Relaxed structures from a DFT study of these cases:
- an N vacancy with added 2 H near the interface of Al2O3 on Al0.25Ga0.75N(0001)
- an N vacancy near the interface of Al2O3 on Al0.25Ga0.75N(0001)

They can include metastable forms and reference structures, such as a clean host or a free molecule. Learned potentials proposed many of the starting structures, and made any amorphous part.

A periodic cell (Al71Ga56H6N74O79, charge +3), relaxed in r2SCAN:
286
Lattice="11.4785 0 0 -0.4415 11.47 0 -0.3357 -0.4538 23.5157" pbc="T T T"
N 3.478 0.888 0.025
N 5.564 3.173 0.03
N 2.512 3.993 0.089
N 7.834 5.488 0.071
N 0.787 10.086 0.075
N 0.347 1.677 0.21
N 8.716 2.402 0.169
N 10.946 4.777 0.178
N 4.701 6.288 0.227
N 6.911 8.593 0.193
N 6.529 0.163 0.323
N 1.728 7.074 0.286
N 10.036 7.836 0.322
N 3.94 9.331 0.267
N 9.108 10.925 0.326
Al 5.168 1.451 0.735
Ga 2.17 2.18 0.731
Ga 7.339 3.716 0.706
Ga 10.468 2.983 0.791
Ga 4.304 4.457 0.766
Ga 1.232 5.249 0.828
Ga 9.558 6.001 0.834
Ga 6.534 6.765 0.794
Ga 2.556 10.62 0.776
Ga 10.946 11.334 0.82
Al 8.276 0.716 0.891
Al 3.478 7.575 0.863
Ga 0.347 8.343 0.86
Ga 8.662 9.093 0.901
Al 5.66 9.836 0.872
N 5.174 1.385 2.678
N 2.156 2.163 2.708
N 10.518 2.956 2.731
N 7.401 3.718 2.694
N 4.315 4.479 2.724
N 6.529 6.789 2.744
N 3.401 7.552 2.746
N 2.556 10.66 2.735
N 8.246 0.675 2.766
N 1.248 5.293 2.772
N 9.615 6.005 2.777
N 0.398 8.294 2.798
N 8.732 9.083 2.817
N 5.666 9.884 2.757
N 10.953 11.362 2.76
Al 6.512 0.174 3.339
Al 3.448 0.924 3.339
Ga 5.642 3.187 3.318
Ga 4.758 6.272 3.35
Ga 0.372 1.685 3.361
Ga 8.736 2.464 3.364
Ga 2.555 3.966 3.352
Ga 10.956 4.737 3.385
Ga 7.836 5.492 3.365
Al 1.689 7.036 3.381
Ga 10.074 7.8 3.386
Ga 6.961 8.57 3.406
Ga 3.879 9.354 3.352
Ga 0.811 10.102 3.398
Ga 9.168 10.882 3.395
N 6.548 0.166 5.24
N 3.424 0.882 5.271
N 0.333 1.707 5.328
N 8.802 2.462 5.323
N 5.667 3.205 5.277
N 2.563 3.964 5.312
N 10.948 4.692 5.348
N 7.833 5.529 5.319
N 4.817 6.297 5.312
N 1.684 7.022 5.282
N 10.058 7.824 5.34
N 3.866 9.368 5.311
N 7.016 8.547 5.361
N 0.844 10.108 5.351
N 9.194 10.825 5.351
Ga 8.311 0.666 5.924
Ga 5.213 1.419 5.874
Ga 2.113 2.183 5.927
Al 10.522 2.946 5.944
Ga 7.438 3.72 5.915
Ga 4.347 4.492 5.884
Ga 1.238 5.245 5.943
Ga 9.628 6.013 5.915
Al 6.555 6.791 5.901
Ga 3.452 7.557 5.905
Ga 0.367 8.307 5.934
Al 8.762 9.072 5.926
Ga 5.667 9.857 5.903
Al 2.572 10.604 5.907
Ga -0.07 -0.101 5.951
N 5.211 1.43 7.834
N 4.308 4.473 7.835
N 6.572 6.788 7.796
N 8.802 9.082 7.83
N 2.605 10.573 7.831
N -0.02 -0.071 7.925
N 8.331 0.689 7.892
N 10.533 2.889 7.866
N 7.474 3.683 7.875
N 1.279 5.212 7.933
N 9.657 5.997 7.865
N 3.468 7.59 7.871
N 0.387 8.293 7.897
N 5.641 9.866 7.859
N 2.092 2.212 7.958
Ga 3.46 0.903 8.356
Ga 5.667 3.21 8.438
Al 2.608 3.977 8.445
Ga 4.804 6.273 8.398
Ga 7.014 8.596 8.414
Al 3.925 9.339 8.418
Ga 6.548 0.19 8.504
Al 0.344 1.666 8.521
Al 8.781 2.434 8.456
Ga 10.938 4.704 8.496
Ga 7.882 5.506 8.451
Ga 1.715 7.029 8.504
Ga 10.095 7.772 8.501
Ga 0.83 10.069 8.513
Ga 9.233 10.865 8.495
O 3.339 0.812 10.343
N 8.817 2.455 10.35
N 4.82 6.252 10.332
N 3.953 9.38 10.324
N 5.652 3.257 10.362
N 2.69 3.973 10.392
N 7.878 5.53 10.414
N 7.013 8.663 10.357
N 6.531 0.203 10.459
N 0.346 1.659 10.525
N 10.912 4.673 10.483
N 1.742 6.992 10.512
N 10.12 7.741 10.463
N 0.918 10.019 10.517
N 9.295 10.859 10.462
Ga 2.145 2.22 10.837
Ga 7.449 3.723 10.886
Ga 1.245 5.174 10.918
Ga 6.563 6.844 10.926
Ga 3.553 7.569 10.935
Al 5.702 9.894 10.928
Al 2.656 10.552 10.908
Al 10.477 2.924 11.047
Al 4.436 4.535 10.955
Ga 8.806 9.084 10.99
Ga 8.358 0.661 11.056
Ga 9.591 5.998 11.173
Ga 0.387 8.224 11.153
Ga -0.435 11.24 11.212
Ga 5.444 1.59 11.409
H 8.413 0.701 12.592
O 7.284 3.398 12.735
O 6.656 7.242 12.721
O 5.548 9.839 12.684
O 2.969 10.924 12.695
H 3.102 0.377 12.797
O 2.164 1.938 12.807
O 4.657 4.677 12.757
O 1.017 4.944 12.779
O 3.925 7.492 12.754
O 9.109 8.955 12.83
H 1.269 1.564 12.906
O 10.326 2.996 12.903
O 9.126 6.1 13.062
O 0.24 7.86 13.071
O -0.09 10.755 13.078
Al 8.194 7.63 13.54
Al 5.598 3.297 13.586
Al 5.401 8.237 13.652
Al 4.462 10.721 13.737
Al 8.647 2.88 13.758
Al 4.007 6.038 13.754
Al 0.852 6.399 13.818
Al 0.098 3.851 13.861
Al 10.54 9.138 14.023
O 8.537 1.316 14.626
Al 2.672 2.33 14.561
O 2.427 6.149 14.615
Al 0.901 11.076 14.592
O 6.967 8.535 14.72
O 5.394 0.561 14.773
O 4.065 3.389 14.828
O -0.29 5.329 14.837
O 4.373 9.354 14.811
Al 9.306 5.746 14.882
O 5.091 6.747 14.913
O 1.137 3.022 15.025
O 8.998 3.993 15.043
O 9.596 7.636 15.025
O 2.832 0.622 15.107
O 6.615 2.983 15.073
O 9.373 10.238 15.121
O 0.609 9.473 15.223
O 0.216 0.725 15.28
Al 9.937 0.493 15.39
Al 6.923 1.172 15.452
O 7.519 5.9 15.56
Al 7.899 9.591 15.818
Al 6.472 7.259 16.02
Al 7.414 4.203 16.17
Al 4.392 0.772 16.379
Al 2.464 6.484 16.359
O 7.163 11.071 16.38
Al 4.092 9.113 16.51
Al 0.436 1.981 16.623
Al 4.289 3.876 16.593
O 2.638 8.189 16.647
O 10.107 1.601 16.748
Al -0.155 5.216 16.704
O 0.743 6.721 16.747
O 9.688 5.853 16.868
Al 0.898 8.786 16.852
O 6.047 1.388 17.041
Al 9.512 7.628 16.986
O 7.87 8.254 16.988
O 3.679 2.291 17.133
O 5.859 4.448 17.223
O 3.145 5.126 17.221
O 5.294 7.975 17.215
O 0.197 3.641 17.341
O 3.948 10.694 17.286
O 10.662 8.882 17.392
O 8.425 3.854 17.653
Al 7.026 0.29 17.937
O 1.345 1.325 18.018
Al 9.289 2.423 18.026
O 1.498 9.722 18.36
Al 8.997 5.37 18.627
O 8.34 1.106 18.693
Al 3.319 2.263 18.912
O 9.612 7.184 18.946
Al 5.036 7.605 18.944
Al 1.488 -0.113 19.074
Al 5.85 4.572 19.081
Al 10.215 9.266 19.09
O 5.829 10.699 19.099
Al 0.29 3.41 19.235
O 10.712 4.95 19.198
O 4.596 5.928 19.245
O 8.616 10.095 19.213
Al 4.026 10.558 19.245
O -0.682 10.976 19.248
O 10.448 2.201 19.34
O 2.134 3.602 19.253
Al 2.883 5.258 19.283
O 1.628 6.573 19.318
O 3.705 8.732 19.279
O 3.343 0.511 19.402
O 4.816 3.172 19.52
Al 9.794 0.446 19.567
O 7.479 5.152 19.605
Al 1.918 8.372 19.573
Al -0.238 6.614 19.736
Al 7.06 9.627 19.743
O 6.47 8.024 19.801
O 0.084 8.424 19.999
O 1.572 -0.367 21.018
O 0.486 3.566 21.148
O 6.714 2.015 21.221
O 3.009 5.074 21.179
O 3.936 10.538 21.19
O 9.296 0.571 21.293
O 3.373 2.197 21.371
O 5.749 4.686 21.413
O 10.72 6.21 21.429
O 2.025 8.563 21.377
Al 5.223 2.848 21.467
O 8.932 3.782 21.457
O 7.195 9.7 21.506
Al 3.139 0.37 21.589
Al 7.556 5.054 21.556
O 7.973 6.848 21.614
O 4.796 7.557 21.595
O 9.97 9.196 21.593
Al 2.195 3.563 21.714
Al 0.457 9.519 21.663
Al 8.318 2.055 21.804
Al 10.571 4.424 21.838
Al 6.594 8.004 21.77
Al 4.437 5.821 21.891
Al 3.649 8.923 21.924
Al 9.584 7.449 22.017
Al 8.719 10.418 22.025
H -0.004 1.198 22.705
H 6.227 -0.313 22.813
H 1.378 6.642 22.78

A periodic cell (Al71Ga56H6N74O79, charge +3), relaxed in r2SCAN:
286
Lattice="11.4785 0 0 -0.4415 11.47 0 -0.3357 -0.4538 23.5157" pbc="T T T"
N 3.487 0.891 0.024
N 5.575 3.178 0.032
N 2.521 3.998 0.093
N 7.846 5.492 0.072
N 0.8 10.091 0.076
N 0.355 1.681 0.209
N 8.726 2.405 0.165
N 10.956 4.784 0.174
N 4.71 6.292 0.225
N 6.92 8.597 0.195
N 6.536 0.165 0.326
N 1.737 7.077 0.289
N 10.046 7.839 0.322
N 3.947 9.332 0.268
N 9.118 10.931 0.323
Al 5.174 1.456 0.73
Ga 2.178 2.183 0.725
Ga 7.348 3.719 0.7
Ga 10.476 2.989 0.784
Ga 4.312 4.46 0.763
Ga 1.239 5.251 0.826
Ga 9.568 6.005 0.831
Ga 6.543 6.766 0.789
Ga 2.565 10.625 0.772
Ga 10.956 11.338 0.815
Al 8.284 0.719 0.885
Al 3.486 7.578 0.862
Ga 0.356 8.349 0.857
Ga 8.672 9.099 0.894
Al 5.666 9.838 0.871
N 5.174 1.388 2.677
N 2.156 2.164 2.707
N 10.52 2.958 2.729
N 7.401 3.719 2.695
N 4.315 4.479 2.727
N 6.529 6.788 2.744
N 2.557 10.661 2.739
N 8.247 0.677 2.764
N 1.249 5.294 2.775
N 9.616 6.007 2.778
N 3.403 7.554 2.751
N 0.399 8.296 2.8
N 8.734 9.085 2.815
N 5.665 9.885 2.762
N 10.953 11.364 2.761
Al 6.51 0.181 3.333
Al 3.447 0.928 3.333
Ga 5.642 3.188 3.317
Ga 4.759 6.27 3.346
Ga 0.372 1.688 3.36
Ga 8.737 2.467 3.359
Ga 2.554 3.965 3.351
Ga 10.956 4.738 3.384
Ga 7.837 5.492 3.363
Al 1.686 7.036 3.379
Ga 10.075 7.801 3.382
Ga 6.964 8.568 3.397
Ga 3.877 9.356 3.351
Ga 0.809 10.104 3.394
Ga 9.168 10.884 3.39
N 6.538 0.173 5.239
N 3.414 0.885 5.267
N 0.326 1.707 5.331
N 8.796 2.465 5.322
N 5.658 3.202 5.283
N 2.555 3.96 5.317
N 7.825 5.528 5.321
N 4.81 6.292 5.314
N 1.675 7.019 5.285
N 10.051 7.823 5.341
N 3.859 9.37 5.328
N 10.94 4.691 5.35
N 7.01 8.543 5.358
N 0.834 10.109 5.352
N 9.183 10.825 5.351
Ga 8.303 0.672 5.917
Ga 5.194 1.42 5.88
Ga 2.106 2.178 5.938
Al 10.514 2.945 5.946
Ga 7.429 3.719 5.916
Ga 4.336 4.487 5.888
Ga 1.229 5.238 5.944
Ga 9.62 6.011 5.915
Al 6.546 6.787 5.901
Ga 3.442 7.545 5.891
Ga 0.358 8.309 5.934
Al 8.755 9.069 5.922
Ga 5.675 9.861 5.876
Al 2.556 10.617 5.896
Ga -0.081 -0.099 5.95
N 5.178 1.425 7.846
N 4.288 4.471 7.842
N 6.551 6.785 7.8
N 8.781 9.075 7.828
N 2.592 10.577 7.83
N -0.04 -0.074 7.926
N 8.311 0.693 7.885
N 10.518 2.887 7.869
N 7.457 3.679 7.88
N 1.266 5.204 7.938
N 9.64 5.994 7.867
N 3.456 7.594 7.876
N 0.373 8.295 7.901
N 5.648 9.873 7.852
N 2.08 2.197 7.973
Al 3.938 9.353 8.269
Ga 3.437 0.892 8.419
Ga 5.649 3.206 8.446
Ga 4.787 6.265 8.405
Ga 7.001 8.586 8.415
Ga 6.532 0.205 8.497
Al 0.327 1.663 8.534
Al 8.768 2.433 8.462
Al 2.591 3.963 8.464
Ga 10.919 4.699 8.503
Ga 7.865 5.502 8.456
Ga 1.692 7.019 8.5
Ga 10.078 7.769 8.503
Ga 0.809 10.077 8.521
Ga 9.206 10.862 8.484
H 2.835 9.228 9.892
N 4.793 6.236 10.342
N 6.468 0.197 10.444
O 3.299 0.802 10.449
N 8.792 2.442 10.358
N 5.629 3.24 10.368
N 2.664 3.961 10.405
N 7.845 5.529 10.418
N 6.933 8.669 10.359
N 3.736 9.369 10.373
N 9.23 10.849 10.439
N 0.31 1.648 10.521
N 10.882 4.667 10.49
N 1.703 6.989 10.507
N 10.077 7.739 10.461
N 0.888 10.018 10.519
Ga 2.094 2.224 10.917
Ga 7.425 3.714 10.892
Ga 1.215 5.165 10.924
Ga 6.531 6.835 10.948
Al 5.662 9.921 10.939
Al 4.416 4.508 10.97
Ga 3.502 7.455 11.022
Ga 8.756 9.08 10.997
Ga 8.306 0.653 11.054
Al 10.454 2.915 11.064
Ga 9.56 5.993 11.185
Ga 0.339 8.223 11.169
Al 2.491 10.661 11.243
Ga -0.512 11.23 11.193
Ga 5.381 1.578 11.434
H 8.312 0.63 12.589
O 5.314 9.852 12.645
O 7.294 3.389 12.733
O 6.613 7.283 12.724
O 4.676 4.669 12.758
O 1.042 4.964 12.778
O 3.886 7.449 12.803
O 9.069 8.944 12.823
O 2.026 2.096 12.855
O 10.347 2.991 12.917
H 1.185 1.629 13.02
O -0.204 10.69 13
O 2.606 10.777 12.998
O 9.082 6.093 13.055
O 0.227 7.843 13.064
Al 5.623 3.294 13.608
Al 8.167 7.626 13.553
Al 5.349 8.263 13.688
Al 8.649 2.878 13.784
Al 4.016 5.994 13.806
Al 0.86 6.402 13.842
Al 4.239 10.735 13.783
Al 0.163 3.831 13.856
Al 10.546 9.168 13.998
Al 1.128 11.035 14.314
O 8.603 1.288 14.603
Al 2.72 2.35 14.563
O 2.43 6.13 14.647
O 5.428 0.534 14.744
O 6.959 8.551 14.718
O 4.108 3.44 14.842
O -0.294 5.31 14.81
Al 9.311 5.741 14.874
O 5.099 6.746 14.935
O 4.358 9.35 14.856
O 9.601 7.627 15.011
O 0.378 0.739 15.058
O 6.675 2.953 15.058
O 1.213 3.094 15.093
O 9.013 3.99 15.055
O 9.409 10.233 15.108
Al 10.097 0.487 15.246
O 2.933 0.694 15.178
O 0.669 9.519 15.152
Al 6.965 1.112 15.421
O 7.523 5.891 15.553
Al 7.931 9.592 15.809
Al 6.491 7.264 16.029
Al 7.445 4.184 16.179
Al 4.429 0.795 16.374
Al 2.455 6.485 16.389
O 7.146 11.034 16.363
Al 0.553 1.954 16.547
Al 4.32 3.901 16.614
Al 4.102 9.119 16.555
O 10.252 1.523 16.661
Al -0.148 5.176 16.673
O 0.74 6.677 16.737
O 2.636 8.193 16.67
Al 0.927 8.883 16.801
O 9.7 5.834 16.857
O 6.09 1.392 17.014
Al 9.55 7.615 16.973
O 7.903 8.247 16.974
O 3.742 2.323 17.159
O 5.898 4.45 17.233
O 5.314 7.974 17.231
O 0.163 3.6 17.344
O 3.176 5.143 17.25
O 3.98 10.714 17.311
O 10.696 8.891 17.351
O 8.48 3.808 17.642
Al 7.061 0.293 17.913
Al 9.418 2.388 17.92
O 1.422 1.315 17.978
O 1.521 9.747 18.347
O 8.425 1.091 18.598
Al 9.03 5.338 18.61
Al 3.336 2.27 18.907
O 9.65 7.182 18.917
Al 5.056 7.609 18.958
Al 1.516 -0.1 19.062
Al 5.876 4.574 19.089
Al 10.251 9.274 19.051
O 5.871 10.728 19.111
Al 0.305 3.41 19.23
O 10.731 4.943 19.216
O 8.652 10.083 19.224
O -0.652 10.982 19.223
O 10.497 2.177 19.314
O 2.146 3.605 19.253
Al 2.903 5.263 19.28
O 4.622 5.933 19.265
O 1.652 6.583 19.314
O 3.729 8.748 19.276
Al 4.065 10.579 19.25
O 3.37 0.526 19.435
Al 9.823 0.447 19.549
O 4.832 3.183 19.538
O 7.511 5.146 19.595
Al 1.935 8.385 19.552
Al -0.216 6.62 19.72
Al 7.088 9.636 19.745
O 6.49 8.036 19.809
O 0.101 8.437 19.983
O 1.584 -0.359 21.016
O 6.729 2.019 21.219
O 0.5 3.561 21.153
O 3.022 5.077 21.181
O 3.962 10.543 21.199
O 9.31 0.577 21.276
O 3.389 2.208 21.387
O 5.774 4.696 21.416
O 10.744 6.224 21.425
O 2.039 8.572 21.366
Al 5.236 2.855 21.459
O 8.95 3.787 21.459
Al 7.578 5.059 21.549
O 7.218 9.704 21.511
Al 3.156 0.378 21.573
O 7.993 6.853 21.614
O 4.812 7.564 21.596
O 9.999 9.201 21.609
Al 2.208 3.568 21.714
Al 0.471 9.525 21.654
Al 8.335 2.06 21.795
Al 10.59 4.434 21.826
Al 6.612 8.011 21.767
Al 4.453 5.825 21.884
Al 3.661 8.927 21.92
Al 9.605 7.457 22.013
Al 8.743 10.425 22.017
H 0.005 1.202 22.703
H 6.233 -0.315 22.816
H 1.386 6.644 22.783

A periodic cell (Al71Ga56H6N74O79, charge +3), relaxed in r2SCAN:
286
Lattice="11.4785 0 0 -0.4415 11.47 0 -0.3357 -0.4538 23.5157" pbc="T T T"
N 3.491 0.896 0.019
N 5.579 3.185 0.032
N 2.527 4.004 0.106
N 7.848 5.499 0.07
N 0.802 10.097 0.071
N 0.358 1.687 0.204
N 8.727 2.408 0.16
N 10.956 4.793 0.154
N 4.711 6.298 0.214
N 6.922 8.602 0.192
N 6.538 0.171 0.322
N 1.738 7.085 0.286
N 10.046 7.848 0.327
N 3.948 9.338 0.264
N 9.119 10.932 0.328
Al 5.177 1.463 0.725
Ga 2.181 2.187 0.722
Ga 7.352 3.725 0.692
Ga 10.479 3 0.769
Ga 4.32 4.469 0.761
Ga 1.234 5.259 0.817
Ga 9.571 6.009 0.821
Ga 6.543 6.771 0.781
Ga 2.567 10.631 0.765
Ga 10.958 11.344 0.811
Al 8.286 0.725 0.882
Al 3.488 7.582 0.855
Ga 0.358 8.357 0.854
Ga 8.671 9.101 0.896
Al 5.668 9.844 0.865
N 5.175 1.396 2.673
N 2.157 2.171 2.704
N 10.521 2.967 2.719
N 7.401 3.727 2.689
N 4.319 4.489 2.724
N 6.529 6.797 2.738
N 3.404 7.563 2.747
N 2.557 10.669 2.735
N 8.247 0.685 2.763
N 1.248 5.304 2.768
N 9.616 6.014 2.772
N 0.4 8.307 2.799
N 8.732 9.093 2.817
N 5.665 9.894 2.758
N 10.954 11.372 2.758
Al 6.509 0.189 3.329
Al 3.449 0.936 3.327
Ga 8.738 2.477 3.348
Ga 5.643 3.195 3.312
Ga 2.555 3.975 3.339
Ga 4.76 6.279 3.341
Ga 3.877 9.366 3.346
Ga 0.372 1.697 3.35
Ga 10.956 4.747 3.373
Ga 7.837 5.5 3.354
Al 1.687 7.045 3.373
Ga 10.075 7.807 3.374
Ga 6.961 8.576 3.392
Ga 0.811 10.114 3.391
Ga 9.168 10.893 3.385
N 6.534 0.183 5.237
N 3.416 0.895 5.259
N 0.325 1.717 5.324
N 8.793 2.475 5.313
N 5.656 3.21 5.279
N 2.557 3.972 5.302
N 10.94 4.702 5.341
N 7.823 5.538 5.314
N 4.809 6.303 5.311
N 1.675 7.031 5.282
N 10.05 7.832 5.335
N 3.857 9.384 5.327
N 7.006 8.553 5.354
N 0.835 10.122 5.355
N 9.183 10.836 5.352
Ga -0.082 -0.085 5.945
Ga 8.298 0.684 5.906
Ga 5.19 1.43 5.881
Ga 2.11 2.192 5.921
Al 10.512 2.957 5.931
Ga 7.426 3.729 5.907
Ga 4.335 4.497 5.882
Ga 1.231 5.245 5.933
Ga 9.617 6.019 5.903
Al 6.545 6.797 5.896
Ga 3.444 7.559 5.883
Ga 0.356 8.319 5.923
Al 8.751 9.077 5.91
Ga 5.673 9.871 5.874
Al 2.557 10.634 5.896
N 4.288 4.481 7.835
N 6.55 6.796 7.797
N 8.777 9.082 7.817
N 2.591 10.601 7.842
N -0.042 -0.057 7.939
N 8.301 0.706 7.877
N 5.169 1.435 7.851
N 2.083 2.216 7.934
N 10.514 2.901 7.853
N 7.453 3.688 7.87
N 1.269 5.213 7.927
N 9.635 6.005 7.857
N 3.459 7.612 7.868
N 0.37 8.307 7.898
N 5.647 9.883 7.853
Al 3.936 9.371 8.273
Ga 3.422 0.929 8.44
Al 8.765 2.445 8.449
Ga 5.648 3.217 8.445
Ga 7.861 5.507 8.449
Ga 4.783 6.275 8.397
Ga 6.999 8.595 8.415
Ga 6.523 0.215 8.498
Al 0.345 1.702 8.505
Al 2.593 3.963 8.463
Ga 10.918 4.712 8.485
Ga 1.698 7.028 8.473
Ga 10.07 7.777 8.488
Ga 0.814 10.084 8.5
Ga 9.187 10.87 8.454
H 2.833 9.183 9.905
N 8.787 2.448 10.345
N 4.79 6.243 10.332
N 6.458 0.2 10.448
N 5.63 3.243 10.368
N 2.668 3.963 10.387
N 7.84 5.527 10.411
N 6.944 8.675 10.363
N 3.728 9.385 10.372
N 9.208 10.852 10.421
O 3.272 0.857 10.481
N 0.324 1.699 10.476
N 10.885 4.682 10.468
N 1.713 7.007 10.474
N 10.066 7.738 10.451
N 0.876 10.036 10.552
Ga 7.419 3.714 10.903
Ga 1.233 5.176 10.882
Ga 6.527 6.835 10.938
Al 5.672 9.92 10.949
Ga -0.084 -0.132 10.983
Ga 8.29 0.671 11.047
Al 10.45 2.932 11.044
Al 4.411 4.511 10.965
Ga 3.506 7.452 11.032
Ga 8.764 9.081 11.018
Ga 2.071 2.282 11.108
Ga 0.327 8.168 11.133
Ga 9.556 5.981 11.173
Al 2.522 10.7 11.219
Ga 5.363 1.589 11.442
H 0.487 10.03 12.533
H 8.339 0.624 12.581
O 5.297 9.84 12.649
O 7.318 3.363 12.745
O 4.704 4.675 12.744
O 1.099 5.003 12.716
O 6.593 7.282 12.713
O 3.87 7.429 12.809
O 9.083 8.908 12.846
O 10.379 2.97 12.877
O 1.864 2.429 12.959
O 9.065 6.082 13.034
O -0.136 10.633 12.966
O 2.582 10.814 12.989
O 0.245 7.848 13.08
Al 8.138 7.588 13.548
Al 5.637 3.313 13.621
Al 8.725 2.851 13.747
Al 0.443 3.6 13.681
Al 5.328 8.24 13.696
Al 4.002 5.963 13.817
Al 0.836 6.34 13.843
Al 4.226 10.723 13.786
Al 10.515 9.038 14.109
Al 1.153 11.163 14.383
Al 2.706 2.415 14.547
O 8.599 1.275 14.599
O -0.299 5.173 14.698
O 2.421 6.112 14.652
O 6.963 8.533 14.722
O 5.421 0.509 14.756
O 4.109 3.498 14.842
Al 9.341 5.669 14.825
O 5.101 6.734 14.926
O 4.322 9.328 14.852
O 0.307 0.769 15.01
O 9.68 7.575 15.014
O 6.63 2.939 15.087
O 8.986 3.938 15.059
O 9.417 10.191 15.111
O 2.921 0.744 15.17
O 0.691 9.603 15.162
Al 10.051 0.454 15.287
O 1.245 3.133 15.265
Al 6.96 1.114 15.422
O 7.542 5.876 15.498
Al 7.931 9.561 15.834
Al 6.502 7.226 16.024
Al 7.462 4.165 16.171
Al 4.436 0.794 16.38
Al 2.411 6.437 16.402
O 7.186 11.03 16.372
Al -0.16 5.008 16.527
Al 0.53 1.926 16.558
Al 4.346 3.908 16.612
Al 4.074 9.084 16.556
O 10.247 1.399 16.734
O 0.72 6.477 16.732
O 2.581 8.164 16.684
O 9.719 5.755 16.83
Al 0.963 9.014 16.817
O 6.096 1.362 17.023
Al 9.612 7.538 16.97
O 7.951 8.185 16.955
O 3.772 2.326 17.156
O 5.921 4.477 17.233
O 5.318 7.964 17.218
O 3.209 5.142 17.271
O 10.743 8.853 17.335
O 3.95 10.695 17.293
O -0.033 3.502 17.407
O 8.472 3.77 17.654
Al 7.097 0.298 17.924
Al 9.489 2.397 17.944
O 1.44 1.285 17.953
O 1.545 9.781 18.369
O 8.436 1.111 18.628
Al 9.046 5.294 18.6
Al 3.341 2.277 18.892
O 9.682 7.146 18.879
Al 5.062 7.604 18.95
Al 10.257 9.258 19.03
Al 1.514 -0.082 19.087
Al 5.887 4.581 19.086
O 5.872 10.719 19.092
O 2.124 3.598 19.219
O 8.652 10.061 19.194
Al 4.062 10.578 19.235
O -0.649 10.961 19.222
Al 0.288 3.394 19.28
O 10.692 4.895 19.333
Al 2.909 5.249 19.264
O 4.63 5.935 19.281
O 1.658 6.575 19.314
O 3.73 8.742 19.258
O 3.381 0.539 19.441
O 10.518 2.133 19.382
O 4.826 3.199 19.534
Al 1.937 8.375 19.549
Al 9.824 0.429 19.555
O 7.522 5.147 19.594
Al -0.206 6.598 19.711
Al 7.09 9.632 19.738
O 6.494 8.031 19.803
O 0.104 8.43 19.968
O 1.586 -0.345 21.019
O 6.723 2.013 21.219
O 0.52 3.548 21.181
O 3.027 5.065 21.172
O 3.964 10.54 21.189
O 9.3 0.559 21.281
O 3.396 2.215 21.394
O 5.781 4.697 21.416
O 10.77 6.251 21.439
O 2.04 8.58 21.36
Al 5.238 2.861 21.454
O 8.946 3.783 21.464
Al 7.585 5.061 21.541
O 7.223 9.7 21.503
Al 3.167 0.384 21.566
O 8.003 6.856 21.611
O 4.814 7.569 21.593
O 10.005 9.204 21.607
Al 0.47 9.53 21.645
Al 2.22 3.568 21.736
Al 8.334 2.055 21.785
Al 10.592 4.448 21.791
Al 6.616 8.009 21.761
Al 4.456 5.827 21.867
Al 3.663 8.93 21.916
Al 9.615 7.462 22.018
Al 8.743 10.418 22.024
H 0.011 1.207 22.698
H 6.236 -0.307 22.811
H 1.38 6.654 22.78
